{"formula": "Mn₃InC", "sg": "Pm-3m", "xc": "DFT-r2SCAN", "remark": "the magnetic order is undecided", "magnetic moment [μB/atom]": 0.0}
{"formula": "AlSb containing 10^18.35 Be atoms/cm³, grown at 600 °C and anion richness 0.55 (0 = anion-poor, 1 = anion-rich)", "xc": "r2SCAN", "remark": "an upper limit", "log10 of the compensating charge per cm³": 12}